DFT results

Task: estimate the ωB97M-V//r²SCAN+rVV10 result for Mo(CO)6 adsorbed on a full inhibitor layer of acetylacetone (enol) (bound by Hacac + OH* → C5H7O2* + H2O; 3.6 per nm²) on amorphous Al2O3 with 7.2 OH per nm² (1.11 nm² cell) (remark: not checked against measurements; one patch of a glass that a learned potential made; the slab has a lower form).
Answer: ΔE_ads for the molecularly adsorbed state (negative = stable) -0.53 eV

Q: What does r²SCAN+rVV10 give for bis(ethylcyclopentadienyl)ruthenium adsorbed on a full inhibitor layer of benzotriazole (bound by benzotriazole + NH2* → C6H4N3* + NH3; 3.4 per nm²) on a-Si₃N₄ surface bearing 4.3 NH₂ groups and 4.3 NH groups per nm² (1.16 nm² cell) (remark: not checked against measurements; one patch of a glass that a learned potential made; the slab has a lower form)?
A: The ΔE_ads for the molecularly adsorbed state (negative = stable) is -0.71 eV.

Q: What does optB88-vdW//r²SCAN+rVV10 give for tetrakis(dimethylamido)hafnium adsorbed on a full inhibitor layer of acetic acid (bound by AcOH → C2H3O2* + ½ H2; 7.4 per nm²) on bare tungsten(110) (1.48 nm² cell) (remark: not checked against measurements)?
A: The ΔE_ads for the molecularly adsorbed state (negative = stable) is -0.77 eV.

Q: What does rev-vdW-DF2//r²SCAN+rVV10 give for tricarbonyl(trimethylenemethane)ruthenium adsorbed on a full inhibitor layer of 2,2,6,6-tetramethyl-3,5-heptanedione (enol) (bound by Hthd + OH* → C11H19O2* + H2O; 1.4 per nm²), less one molecule per cell, on amorphous SiO₂ film surface with an areal OH density of 4.1/nm² (1.45 nm² cell) (remark: not checked against measurements; one patch of a glass that a learned potential made; the slab has a lower form)?
A: The ΔE_ads for the molecularly adsorbed state (negative = stable) is -0.69 eV.

Task: estimate the r²SCAN+rVV10 result for tetrakis(tert-butoxo)hafnium adsorbed on a full inhibitor layer of acetic acid (bound by AcOH + OH* → C2H3O2* + H2O; 6.7 per nm²), less one molecule per cell, on amorphous HfO₂ film surface with an areal OH density of 6.7/nm² (1.19 nm² cell) (remark: not checked against measurements; crowded by its periodic images; includes a rearrangement of the surface; one patch of a glass that a learned potential made).
Answer: ΔE_ads for the molecularly adsorbed state (negative = stable) -1.21 eV

Task: estimate the rev-vdW-DF2//r²SCAN+rVV10 result for bis(ethylcyclopentadienyl)ruthenium adsorbed on a full inhibitor layer of HCOOH (bound by HCOOH → CHO2* + ½ H2; 7.6 per nm²) on bare ruthenium(0001) (1.57 nm² cell) (remark: not checked against measurements).
Answer: ΔE_ads for the molecularly adsorbed state (negative = stable) -0.76 eV

Task: estimate the r²SCAN+rVV10 result for (1-ethyl-1,4-cyclohexadiene)(ethylbenzene)ruthenium adsorbed on a full inhibitor layer of trimethoxy(propyl)silane (bound by Si(nPr)(OMe)3 → SiC5H13O2* + CH3O*; 1.7 per nm²) on clean TiN(100) (1.78 nm² cell) (remark: not checked against measurements; its electronic state is in doubt).
Answer: ΔE_ads for the molecularly adsorbed state (negative = stable) -0.69 eV

Task: estimate the r²SCAN+rVV10 result for HfCl4 adsorbed on a full inhibitor layer of (dimethylamino)trimethylsilane (bound by SiMe3(NMe2) → SiC5H14N* + ½ H2; 2.0 per nm²), less one molecule per cell, on bare Mo(110) (1.54 nm² cell) (remark: not checked against measurements).
Answer: ΔE_ads for the molecularly adsorbed state (negative = stable) -3.43 eV

Task: estimate the rev-vdW-DF2//r²SCAN+rVV10 result for bis(ethylcyclopentadienyl)ruthenium adsorbed on a full inhibitor layer of trichloro(propyl)silane (bound by Si(nPr)Cl3 → SiC3H7Cl2* + Cl*; 2.0 per nm²) on bare copper(111) (1.48 nm² cell) (remark: not checked against measurements).
Answer: ΔE_ads for the molecularly adsorbed state (negative = stable) -0.79 eV